First-principles data

gas-phase dipolar dissociation e⁻ + NiCl2(NH3) → NiCl2⁻ + NH3⁺ + e⁻; r²SCAN-D4//ωB97X-D3(BJ) (remark: not checked against measurements); thermodynamic threshold energy at 0 K: 8.47 eV
the gas-phase dissociative ionization e⁻ + TeMe(vinyl) → Te(vinyl)⁺ + CH3 + 2 e⁻; PBE0-D3(BJ)//ωB97X-D3(BJ) (remark: not checked against measurements); thermodynamic threshold energy at 0 K: 10.42 eV
gas-phase electron-impact dissociative ionization e + SeBr(NH2) → SeBr⁺ + NH2 + 2e; r²SCAN-D4//ωB97X-D3(BJ) (remark: not checked against measurements); thermodynamic threshold energy at 0 K: 11.43 eV
the gas-phase dissociative electron attachment e⁻ + Si(NEtMe)(OMe)3 → Si(NEtMe)(OMe)2 + OCH3⁻; ωB97M-V//ωB97X-D3(BJ) (remark: not checked against measurements); thermodynamic threshold energy at 0 K: 3.83 eV
reaction FeOBr(g) + e⁻ → FeBr⁺(g) + O⁻(g) + e⁻; PBE0-D3(BJ)//ωB97X-D3(BJ) (remark: not checked against measurements); thermodynamic threshold energy at 0 K: 10.93 eV
gas-phase ion-pair formation e⁻ + Ga(SiMe3)Cl2 → GaCl2⁻ + SiMe3⁺ + e⁻; r²SCAN-D4//ωB97X-D3(BJ) (remark: not checked against measurements); thermodynamic threshold energy at 0 K: 6.32 eV
dissociative electron attachment to gas-phase H3PO4 forming OH⁻ and PO(OH)2, parent molecule: phosphoric acid; r²SCAN-D4//ωB97X-D3(BJ) (remark: not checked against measurements); thermodynamic threshold energy at 0 K: 3.27 eV
the gas-phase dissociative ionization e⁻ + i-C4H10 → iPr⁺ + CH3 + 2 e⁻, parent molecule: isobutane; CCSD(T)//ωB97X-D3(BJ); thermodynamic threshold energy at 0 K: 11.12 eV
gas-phase dissociative ionization e⁻ + n-C3F7OCF=CF2 → CF3CF2CFOCFCF2⁺ + F + 2 e⁻, parent molecule: perfluoro(propyl vinyl ether); r²SCAN-D4//ωB97X-D3(BJ); thermodynamic threshold energy at 0 K: 12.96 eV
electron-induced heterolytic cleavage ZnCl(OCH2CF3) → Zn(OCH2CF3)⁺ + Cl⁻ with isomerization of the cation in the gas phase; PBE0-D3(BJ)//ωB97X-D3(BJ) (remark: not checked against measurements); thermodynamic threshold energy at 0 K: 9.24 eV
gas-phase ion-pair formation e⁻ + InMeF2 → InMeF⁺ + F⁻ + e⁻; PBE0-D3(BJ)//ωB97X-D3(BJ) (remark: not checked against measurements); thermodynamic threshold energy at 0 K: 8.57 eV
WH(g) + e⁻ → W⁻(g) + H(g); PBE0-D3(BJ)//ωB97X-D3(BJ) (remark: not checked against measurements); thermodynamic threshold energy at 0 K: 1.99 eV
gas-phase DEA channel Fe(C2H4)(CO)4 + e⁻ → Fe(C2H4)(CO)3⁻ + CO; PBE0-D3(BJ)//ωB97X-D3(BJ) (remark: not checked against measurements; the double hybrid and the other functionals disagree); thermodynamic threshold energy at 0 K: -0.57 eV
gas-phase EI fragmentation pathway AlOF + e⁻ → AlF + O⁺ + 2e⁻; r²SCAN-D4//ωB97X-D3(BJ) (remark: not checked against measurements); thermodynamic threshold energy at 0 K: 18.03 eV
gas-phase negative ion formation via e⁻ + S(O)H → SO⁻ + H; CCSD(T)//ωB97X-D3(BJ) (remark: not checked against measurements); thermodynamic threshold energy at 0 K: 1.37 eV
the gas-phase dissociative ionization e⁻ + SiMe2(OiPr) → SiMe(OiPr) + CH3⁺ + 2 e⁻; PBE0-D3(BJ)//ωB97X-D3(BJ) (remark: not checked against measurements); thermodynamic threshold energy at 0 K: 12.31 eV